Simulation summary

crystal & case & functional & remark & ε$_{vert}$(+2→+1) − E$_{VBM}$(InP) [eV] & lattice relaxation energy following the vertical +2 → +1 transition [eV] & ε$_{vert}$(+1→+2) − E$_{VBM}$(InP) [eV] & lattice relaxation energy following the vertical +1 → +2 transition [eV] & mass-weighted distortion ΔQ (+2/+1) [amu^½ Å] \\
\hline
In on P's site near the interface of Al2O3 on In-terminated InP(001) & 4.7 Å into the InP from interface 2, the lower cation-terminated (001) face of InP against Al2O3, at a site bonded to 4 In & HSE & one site in one model; a metastable level; this method missed its lab check; includes rebonding & 1.56 & 0.99 & -0.09 & 0.66 & 19.3 \\